Simulation summary

According to r²SCAN+rVV10, the Fm$\bar{3}$m TaC(100)/Pm$\bar{3}$m ScPt(110) interface has a work of separation of 2.78 J/m², a shortest distance across of 2.30 Å and a contact potential of 0.0871 eV.
According to r²SCAN+rVV10, the interface between RuAl(110) and rhombohedral trifluoride-type AlF$_3$(11$\bar{2}$0) (remark: this method failed a lab check: a work of adhesion's change between two substrates) has a work of separation of 0.360 J/m², a work of adhesion (at most twice the metal's surface energy) of 0.359 J/m² and a contact angle of 150 degrees.
At the r²SCAN+rVV10 level, the Fdd2 Au$_2$O$_3$(010)/Pnnm OsAs$_2$(010) interface shows a work of separation of 2.67 J/m², a shortest distance across of 1.89 Å and an interface dipole of 1.05 eV.
At the r²SCAN+rVV10 level, the P$\bar{3}$m1 PtSe$_2$(0001)/P2$_1$/c HfO$_2$(10$\bar{1}$) interface (remark: this method failed a lab check: work of separation) shows a work of separation of 0.497 J/m².
At the r²SCAN+rVV10 level, C2/m Sc2Si2O7(010) on P63/mmc MoTe2(0001) shows a work of separation of 0.437 J/m², a shortest distance across of 3.04 Å and an interface dipole of 0.0680 eV.
According to r²SCAN+rVV10, Fdd2 PtF4(010) on R-3c Al2O3(0001), fit 2 has a work of separation of 0.972 J/m², a shortest distance across of 1.75 Å and an interface dipole of 4.00 eV.
According to r²SCAN+rVV10, Pbcn Mo2C(111) on Pnma NiSi(011) has a work of separation of 3.78 J/m², a shortest distance across of 1.93 Å and a contact potential of -0.645 eV.
According to r²SCAN+rVV10, the Pa$\bar{3}$ PtP$_2$(110)/F$\bar{4}$3m BeS(110) interface has a work of separation of 1.03 J/m², a shortest distance across of 2.13 Å and an interface dipole of 0.0160 eV.
At the r²SCAN+rVV10 level, Pnma SrH2(001) on F-43m ZnS(111)B, fit 4 shows a work of separation of 1.72 J/m², a shortest distance across of 1.63 Å and an interface dipole of -1.90 eV.
At the r²SCAN+rVV10 level, the P$\bar{4}$3m Cu$_3$TaS$_4$(110)/R3m BaTiO$_3$(11$\bar{2}$0) interface shows a work of separation of 0.959 J/m², a shortest distance across of 1.93 Å and an interface dipole of 2.38 eV.
According to r²SCAN+rVV10, the P$\bar{3}$m1 La$_2$O$_3$(0001)/Fddd RuAl$_2$(001) interface has a work of separation of 1.33 J/m², a shortest distance across of 1.92 Å and an interface dipole of -1.87 eV.
According to r²SCAN+rVV10, Pm-3m ZrIr3(100) on P63/mmc Ti(10-11) has a work of separation of 7.03 J/m², a shortest distance across of 2.41 Å and a contact potential of 1.09 eV.
At the r²SCAN+rVV10 level, the I4/mmm In(110)/Pm$\bar{3}$m TiTc(110) interface, lattice match 3 shows a work of separation of 2.72 J/m², a shortest distance across of 2.73 Å and a contact potential of -0.469 eV.
At the r²SCAN+rVV10 level, the Im$\bar{3}$m Na(110)/Pm$\bar{3}$m FeCo(110) interface, lattice match 2 shows a work of separation of 1.57 J/m², a shortest distance across of 2.86 Å and a contact potential of -2.00 eV.
According to r²SCAN+rVV10, the Fm$\bar{3}$m KH(110)/C2/m Sb$_2$AsS$_2$(20$\bar{1}$) interface has a work of separation of 0.659 J/m², a shortest distance across of 1.92 Å and an interface dipole of -2.19 eV.
According to r²SCAN+rVV10, the F$\bar{4}$3m CdSe(100)/Pnma MoO$_3$(100) interface has a work of separation of 0.219 J/m², a shortest distance across of 2.64 Å and an interface dipole of -0.962 eV.
According to r²SCAN+rVV10, the Cmce KO(010)/P2$_1$/c ZrO$_2$(11$\bar{1}$) interface has a work of separation of 0.727 J/m², a shortest distance across of 2.02 Å and an interface dipole of -2.42 eV.
At the r²SCAN+rVV10 level, the F$\bar{4}$3m InSb(110)/Pnma Ca$_3$SiO(001) interface shows a work of separation of 1.24 J/m², a shortest distance across of 2.75 Å and an interface dipole of 2.17 eV.
According to r²SCAN+rVV10, the F$\bar{4}$3m ZnS(110)/Cmc2$_1$ Cs$_2$S$_3$(010) interface, lattice match 2 has a work of separation of 0.528 J/m², a shortest distance across of 2.32 Å and an interface dipole of 2.34 eV.
At the r²SCAN+rVV10 level, the interface between Ni(001) and shcherbinaite-type V$_2$O$_5$(001) (remark: this method failed a lab check: a work of adhesion's change between two substrates) shows a work of separation of 1.42 J/m², a work of adhesion (at most twice the metal's surface energy) of 1.42 J/m² and a contact angle of 121 degrees.
According to r²SCAN+rVV10, P-4m2 CdZnTe2(112) [zincblende (110)] on P-3m1 CaO2H2(0001) has a work of separation of 0.174 J/m², a shortest distance across of 2.79 Å and an interface dipole of 0.204 eV.
According to r²SCAN+rVV10, P-421m BaSe3(100) on P63mc CdS(0001)A has a work of separation of 0.826 J/m², a shortest distance across of 2.66 Å and an interface dipole of -0.570 eV.
According to r²SCAN+rVV10, the C2/c Y$_2$GeO$_5$(20$\bar{1}$)/P6$_3$/mmc MoTe$_2$(0001) interface, lattice match 2 has a work of separation of 0.386 J/m², a shortest distance across of 2.82 Å and an interface dipole of 0.0300 eV.
According to r²SCAN+rVV10, the I4/mmm In(101)/Pm$\bar{3}$m TiRu(111) interface has a work of separation of 3.55 J/m², a shortest distance across of 2.73 Å and a contact potential of -0.252 eV.
At the r²SCAN+rVV10 level, Pm-3m TiIr3(110) on Fm-3m CdF2(110) (remark: this method failed a lab check: work of separation) shows a work of separation of 2.08 J/m².
At the r²SCAN+rVV10 level, the Pm$\bar{3}$n Mo$_3$Ge(110)/Im$\bar{3}$m W(110) interface, lattice match 3 shows a work of separation of 5.12 J/m², a shortest distance across of 2.47 Å and a contact potential of -0.978 eV.
According to r²SCAN+rVV10, the Pnma NiSi(001)/C2/c CaGa$_4$O$_7$(110) interface (remark: this method failed a lab check: work of separation) has a work of separation of 1.96 J/m².
At the r²SCAN+rVV10 level, the R$\bar{3}$m KHoS$_2$(0001)/R$\bar{3}$c Al$_2$O$_3$(0001) interface shows a work of separation of 0.718 J/m², a shortest distance across of 2.49 Å and an interface dipole of -2.37 eV.
At the r²SCAN+rVV10 level, Fm-3m HoAs(100) on Ibam Ba2ZnAs2(110) (remark: this method failed a lab check: work of separation) shows a work of separation of 0.457 J/m².
At the r²SCAN+rVV10 level, the interface between Pb(111) and Ti-terminated 211 MAX-type Ti$_2$SC(0001) shows a work of separation of 2.75 J/m², a work of adhesion (at most twice the metal's surface energy) of 0.931 J/m², a contact angle of 0 degrees and a spacing of 2.41 Å.
At the r²SCAN+rVV10 level, Fm-3m ScS(100) on Pm-3n Nb3Pt(100) shows a work of separation of 2.27 J/m², a shortest distance across of 2.66 Å and a contact potential of -1.65 eV.
According to r²SCAN+rVV10, Fm-3m Cu(100) on I-42m Zr3GeO8(001) (remark: this method failed a lab check: work of separation) has a work of separation of 1.08 J/m².